Simulation summary

[HSE06] Tl2FeFCl3 (space group Immm) (remark: not the ground state): magnetization M = 0.6 μ_B/atom